Crystal, System, Method, Remark, Result
bare wurtzite ZnO(10-10), "ordered monolayer of the sulfonic acid C10H5F17O3S (R-SO3H → RSO3* + H*, R = 1H,1H,2H,2H-perfluorodecyl, H* on a surface anion), 1.99 molecules per nm², 1 per cell", r²SCAN+rVV10 on rev-vdW-DF2 geometries, this kind of calculation missed its lab check; such changes were mostly too negative, "surface-dipole contribution to the work function change on coating (vacuum-level step, no band bending) 0.88 eV"
bare rutile SnO2(110), "ordered monolayer of the carboxylic acid C8H8O2 (R-COOH → RCOO* + H*, R = benzyl, H* on a surface anion), 4.66 molecules per nm², 2 per cell", rev-vdW-DF2, "this kind of calculation missed its lab check; sensitive to the slab's thickness; such changes were mostly too negative; not every molecule is bonded to the surface; protons moved, so the layer isn't quite the equation's product", "surface-dipole contribution to the work function change on coating (vacuum-level step, no band bending) -1.90 eV"
bare β-Mo2N(001), "ordered monolayer of the thiol C4H10S (R-SH → RS* + ½ H2, R = butyl), 5.54 molecules per nm², 1 per cell", optB88-vdW on rev-vdW-DF2 geometries, this kind of calculation missed its lab check; r2SCAN+rVV10's magnetism here may be an artefact; such changes were mostly too negative; noisy by about 0.05 eV, ΔWF upon coating -1.35 eV
bare Mo(110), "ordered monolayer of the sulfonic acid C6H6O3S (R-SO3H → RSO3* + ½ H2, R = phenyl), 4.77 molecules per nm², 2 per cell", BEEF-vdW on rev-vdW-DF2 geometries, this kind of calculation missed its lab check; such changes were mostly too negative, ΔWF upon coating -2.73 eV
(111)-oriented germanium passivated with one hydrogen atom on each topmost atom, "ordered monolayer of the alkyne C12H5F17 (Ge-H* + R-C≡CH → Ge-CH=CHR*, R = 1H,1H,2H,2H-perfluorodecyl), 2.41 molecules per nm², 1 per cell", BEEF-vdW on rev-vdW-DF2 geometries, this kind of calculation missed its lab check; such changes were mostly too negative, "surface-dipole contribution to the work function change on coating (vacuum-level step, no band bending) 0.65 eV"
Al(111) (clean surface), "ordered monolayer of the alkyne C14H26 (R-C≡CH → RCC* + ½ H2, R = dodecyl), 4.84 molecules per nm², 1 per cell", BEEF-vdW on rev-vdW-DF2 geometries, this kind of calculation missed its lab check; such changes were mostly too negative; a thicker slab binds a little more weakly, ΔWF upon coating -1.38 eV
bare Ag(111), "ordered monolayer of the phosphonic acid C11H25O4P (R-PO(OH)2 → RPO3H* + ½ H2, R = 11-hydroxyundecyl), 3.97 molecules per nm², 2 per cell", rev-vdW-DF2, this kind of calculation missed its lab check; such changes were mostly too negative, ΔWF upon coating 0.14 eV
Ir(111) (clean surface), "ordered monolayer of the thiol C11H24OS (R-SH → RS* + ½ H2, R = 11-hydroxyundecyl), 5.24 molecules per nm², 1 per cell", rev-vdW-DF2, this kind of calculation missed its lab check; such changes were mostly too negative, ΔWF upon coating -2.11 eV